When an O vacancy with added 2 H near the interface of Si4O5N2 on Si(001) (0.3 Å into the amorphous Si4O5N2 from interface 1) is calculated with HSE06 hybrid DFT (remark: one site in one model; the passivant doesn't stay bonded at the defect), the net spin moment (charge state +1) is 1 μB and the largest Hirshfeld spin of one atom, on Si (charge state +1) is 0.46 μB.
When an O vacancy near the interface of amorphous SiO2 on amorphous InGaZnO4 (1.3 Å into the amorphous InGaZnO4 from interface 1, at a site bonded to 1 Ga + 2 In) is calculated with HSE06 hybrid DFT (remark: one site in one model), the net spin moment (charge state +1) is 1 μB, the shortest distance across the vacancy, Ga-In (charge state +1) is 3.02 Å and the largest Hirshfeld spin of one atom, on Ga (charge state +1) is 0.29 μB.
When an O vacancy near the interface of Hf0.5Zr0.5O2/SiO2 on Si(001) (0.9 Å into the amorphous Hf0.5Zr0.5O2 from interface 3, the second interface of SiO2 with Hf0.5Zr0.5O2, at a site bonded to 1 Si + 2 Zr) is calculated with HSE06 hybrid DFT (remark: one site in one model), the net spin moment (charge state +2) is 0.00 μB and the shortest distance across the vacancy, Zr-Zr (charge state +2) is 3.74 Å.
When substitutional defect Cu_Mo in an unsupported 2H-MoSe2 sheet one monolayer thick is calculated with HSE06 hybrid DFT (remark: such sites, shapes and spins missed their lab check), the net spin moment (charge -1) is 4 μB, the distance from the Cu atom to its nearest neighbour, Se (charge -1) is 2.42 Å, the Bader charge of the Cu atom (charge -1) is 0.50 e, the distance from the Cu atom to its nearest neighbour, Se (charge -2) is 2.42 Å and the Bader charge of the Cu atom (charge -2) is 0.50 e.
We ran HSE06 hybrid DFT on W-Se vacancy pair on neighboring sites in free-standing single-layer 2H-WSe2 (remark: such sites, shapes and spins missed their lab check) and found that its net spin moment (charge +1) is 1 μB, its net spin moment (charge 0) is 0.0 μB, its net spin moment (charge -1) is 1 μB and its net spin moment (charge -2) is 0.0 μB.
When a Si dangling bond (backed by three Si, a model of the Pb1 centre) near the interface of SiO2 on Si(001) (model 4) (0.8 Å into the Si from interface 2) is calculated with HSE06 hybrid DFT (remark: one site in one model), the net spin moment (charge state +1) is 0.00 μB, the length of the Si atom's shortest bond, to Si (charge state +1) is 2.327 Å and the intrinsic atomic orbital (IAO) charge of the Si atom (charge state +1) is 0.16 e.
We ran HSE06 hybrid DFT on a Si dangling bond (backed by three N) near the interface of Si3N4 on the polar faces of GaN (5.1 Å into the amorphous Si3N4 from interface 2, the N face, (000-1), of GaN against Si3N4) (remark: one site in one model) and found that its net spin moment (charge state 0) is 1 μB, its length of the Si atom's shortest bond, to N (charge state 0) is 1.698 Å, its intrinsic atomic orbital (IAO) charge of the Si atom (charge state 0) is 1.09 e and its largest Hirshfeld spin of one atom, on Si (charge state 0) is 0.57 μB.
When O vacancy with 2 added H atoms near the amorphous Al2O3/amorphous InGaZn4O7 interface (1.0 Å into the amorphous InGaZn4O7 from interface 1) is calculated with HSE06 hybrid DFT (remark: one site in one model), the net spin moment (charge state 0) is 0.00 μB.
When a Ga dangling bond (backed by three N) with Ge in place of the Ga near the interface of SiO2 on the polar faces of GaN (0.7 Å into the GaN from interface 1, the Ga face, (0001), of GaN against SiO2) is calculated with HSE06 hybrid DFT (remark: one site in one model), the net spin moment (charge state +1) is 1 μB, the length of the Ge atom's shortest bond, to N (charge state +1) is 1.873 Å, the intrinsic atomic orbital (IAO) charge of the Ge atom (charge state +1) is 1.01 e and the largest Hirshfeld spin of one atom, on Ge (charge state +1) is 0.53 μB.
We ran HSE06 hybrid DFT on a Si dangling bond (backed by two Si and one O) with P in place of the Si near the interface of HfO2 on Si(001) (0.6 Å into the Si from interface 2, the lower (001) face of Si against HfO2) (remark: one site in one model) and found that its net spin moment (charge state +1) is 1 μB, its length of the P atom's shortest bond, to O (charge state +1) is 1.576 Å, its intrinsic atomic orbital (IAO) charge of the P atom (charge state +1) is 0.61 e and its largest Hirshfeld spin of one atom, on P (charge state +1) is 0.47 μB.
We ran r²SCAN+rVV10 on unsupported defect-free hexagonal BL SiO2 carrying a single krypton atom (in its well within the opening) and found that its net spin moment is 0.00 μB.
When interstitial C near the interface of SiO2 on 4H-SiC(11-20) (2.2 Å into the amorphous SiO2 from interface 1, bonded to 1 O + 1 Si at charge +2, bonded to 1 O + 2 Si at charge -2) is calculated with HSE06 hybrid DFT (remark: one site in one model; the defect moves or rebonds away from this site), the net spin moment (charge state +2) is 0.00 μB, the length of the C atom's shortest bond, to O (charge state +2) is 1.108 Å and the intrinsic atomic orbital (IAO) charge of the C atom (charge state +2) is 0.34 e.
When interstitial-type H defect near the boundary of non-crystalline HfO2 on non-crystalline InGaZnO4 (0.3 Å into the amorphous HfO2 from interface 1, bonded to 1 O at charge +1, bonded to 1 In + 1 Zn at charge -1) is calculated with HSE06 hybrid DFT (remark: one site in one model), the net spin moment (charge state 0) is 1 μB, the length of the H atom's shortest bond, to Hf (charge state 0) is 2.159 Å, the intrinsic atomic orbital (IAO) charge of the H atom (charge state 0) is 0.03 e and the largest Hirshfeld spin of one atom, on H (charge state 0) is 0.40 μB.
We ran HSE06 hybrid DFT on interstitial H near the interface of amorphous HfO2 on amorphous InGa3Zn2O8 (0.6 Å into the amorphous InGa3Zn2O8 from interface 2, bonded to 1 O at charge +1, bonded to 1 Ga + 1 Hf at charge -1) (remark: one site in one model) and found that its net spin moment (charge state +1) is 0.00 μB, its length of the H atom's shortest bond, to O (charge state +1) is 1.025 Å and its intrinsic atomic orbital (IAO) charge of the H atom (charge state +1) is 0.36 e.
When a vacant O site near the interface of SiO2 on Si3N4 (1.5 Å into the amorphous SiO2 from interface 1, at a site bonded to 2 Si) is calculated with HSE06 hybrid DFT (remark: one site in one model; the carrier is trapped on other atoms nearby), the net spin moment (charge state +1) is 1 μB, the shortest distance across the vacancy, Si-Si (charge state +1) is 4.60 Å and the largest Hirshfeld spin of one atom, on N (charge state +1) is 0.52 μB.
We ran HSE06 hybrid DFT on oxygen vacancy (V_O) close to the interface between amorphous Al2O3 and amorphous In3GaZn2O8 (4.2 Å into the amorphous In3GaZn2O8 from interface 2, at a site bonded to 3 In) (remark: one site in one model) and found that its net spin moment (charge state +1) is 1 μB, its shortest distance across the vacancy, In-In (charge state +1) is 3.30 Å and its largest Hirshfeld spin of one atom, on In (charge state +1) is 0.27 μB.
When O2 on N's site in free-standing monolayer h-BN is calculated with HSE06 hybrid DFT (remark: such sites, shapes and spins missed their lab check), the net spin moment (charge +1) is 0.0 μB, the net spin moment (charge 0) is 1 μB and the net spin moment (charge -1) is 0.0 μB.
We ran HSE06 hybrid DFT on O vacancy with 2 added F atoms near the amorphous HfO2/amorphous InGaZn4O7 interface (0.6 Å into the amorphous InGaZn4O7 from interface 1) (remark: one site in one model) and found that its net spin moment (charge state 0) is 0.00 μB.
When an O vacancy with added H near the interface of La-doped HfO2/SiO2 on Si(001) (0.2 Å into the amorphous HfO2 from interface 2, the first interface of SiO2 with HfO2) is calculated with HSE06 hybrid DFT (remark: one site in one model; the passivant doesn't stay bonded at the defect; its depth differs with its charge), the net spin moment (charge state +3) is 0.00 μB, the length of the H atom's shortest bond, to O (charge state +3) is 1.005 Å and the intrinsic atomic orbital (IAO) charge of the H atom (charge state +3) is 0.36 e.
We ran HSE06 hybrid DFT on interstitial H near the interface of amorphous HfO2 on amorphous In2O3 (5.4 Å into the amorphous HfO2 from interface 2, bonded to 1 O at charge +1, bonded to 2 Hf at charge -1) (remark: one site in one model) and found that its net spin moment (charge state +1) is 0.00 μB, its length of the H atom's shortest bond, to O (charge state +1) is 0.974 Å and its intrinsic atomic orbital (IAO) charge of the H atom (charge state +1) is 0.36 e.
When one He atom on free-standing monolayer 1H-MoS2 with two neighbouring S vacancies in the upper face (in its physisorption well on the upper side) is calculated with r²SCAN+rVV10, the net spin moment is 0.00 μB.
When a near-interface Si DB (back bonds to 2 Si + 1 Ge) in nitrided SiO2/strained Si0.75Ge0.25(110) (lattice-matched to Si) (1.0 Å into the Si0.75Ge0.25 from interface 2) is calculated with HSE06 hybrid DFT (remark: one site in one model), the net spin moment (charge state 0) is 1 μB, the length of the Si atom's shortest bond, to Si (charge state 0) is 2.322 Å, the intrinsic atomic orbital (IAO) charge of the Si atom (charge state 0) is -0.06 e and the largest Hirshfeld spin of one atom, on Si (charge state 0) is 0.57 μB.
We ran HSE06 hybrid DFT on interstitial Hf near the interface of monoclinic HfO2(001) on amorphous SiO2 (1.1 Å into the amorphous SiO2 from interface 2, bonded to 5 O at charge +4, bonded to 6 O at charge -2) (remark: one site in one model; the defect moves or rebonds away from this site) and found that its net spin moment (charge state +2) is 0.00 μB, its length of the Hf atom's shortest bond, to O (charge state +2) is 1.96 Å and its intrinsic atomic orbital (IAO) charge of the Hf atom (charge state +2) is 1.61 e.
When B on P's site in free-standing monolayer phosphorene is calculated with HSE06 hybrid DFT (remark: such sites, shapes and spins missed their lab check), the net spin moment (charge 0) is 0.0 μB, the distance from the B atom to its nearest neighbour, P (charge 0) is 1.84 Å, the Bader charge of the B atom (charge 0) is 0.57 e, the net spin moment (charge -1) is 1 μB, the distance from the B atom to its nearest neighbour, P (charge -1) is 1.91 Å and the Bader charge of the B atom (charge -1) is 0.57 e.
When O vacancy with 2 added H atoms near the amorphous Al2O3/amorphous InGaZnO4 interface (1.6 Å into the amorphous InGaZnO4 from interface 2) is calculated with HSE06 hybrid DFT (remark: one site in one model; the passivant doesn't stay bonded at the defect), the net spin moment (charge state 0) is 0.00 μB.
When oxygen vacancy (V_O) close to the interface between amorphous HfO2 and amorphous In3GaZn2O8 (3.3 Å into the amorphous HfO2 from interface 1, at a site bonded to 4 Hf) is calculated with HSE06 hybrid DFT (remark: one site in one model), the net spin moment (charge state +2) is 0.00 μB and the shortest distance across the vacancy, Hf-Hf (charge state +2) is 3.19 Å.
We ran rev-vdW-DF2 on r²SCAN+rVV10 geometries on freestanding single-vacancy graphene (one C removed) with one H atom on it (at the transition state for passing through) (remark: the spin state depends on the k-mesh) and found that its net spin moment is 0.00 μB.
When V_O–N complex near the a-Al2O3/a-InGa3Zn2O8 interface (0.7 Å into the amorphous Al2O3 from interface 1) is calculated with HSE06 hybrid DFT (remark: one site in one model), the net spin moment (charge state 0) is 1 μB, the length of the N atom's shortest bond, to Al (charge state 0) is 1.848 Å, the intrinsic atomic orbital (IAO) charge of the N atom (charge state 0) is -0.77 e and the largest Hirshfeld spin of one atom, on N (charge state 0) is 0.72 μB.
When Cl on S's site in free-standing monolayer MoS2 (2H) under 2% biaxial tension is calculated with HSE06 hybrid DFT (remark: such sites, shapes and spins missed their lab check), the net spin moment (charge +1) is 0.0 μB, the distance from the Cl atom to its nearest neighbour, Mo (charge +1) is 2.47 Å, the Bader charge of the Cl atom (charge +1) is -0.51 e, the net spin moment (charge 0) is 1 μB, the distance from the Cl atom to its nearest neighbour, Mo (charge 0) is 2.48 Å and the Bader charge of the Cl atom (charge 0) is -0.55 e.
When substitutional defect Zn_Mo in an unsupported 2H-MoTe2 sheet one monolayer thick is calculated with HSE06 hybrid DFT (remark: the spin is unsure; may be a broken-symmetry spin state; such sites, shapes and spins missed their lab check), the net spin moment (charge -1) is 1 μB and the net spin moment (charge -2) is 2 μB.
We ran HSE06+D3(BJ) on an O dangling bond on an O with a single Al neighbor near the interface of amorphous Al2O3 on single-layer WSe2 (1.2 Å into the amorphous Al2O3 from interface 2) (remark: one site in one model; the defect moves or rebonds away from this site) and found that its net spin moment (charge state -1) is 0.00 μB, its length of the O atom's shortest bond, to H (charge state -1) is 0.969 Å and its intrinsic atomic orbital (IAO) charge of the O atom (charge state -1) is -0.80 e.
We ran HSE06 hybrid DFT on tin interstitial embedded in the layer of an unsupported 1T-SnSe2 monolayer (remark: the same atoms are lower as another defect; such sites, shapes and spins missed their lab check) and found that its net spin moment (charge +2) is 0.0 μB and its net spin moment (charge 0) is 0.0 μB.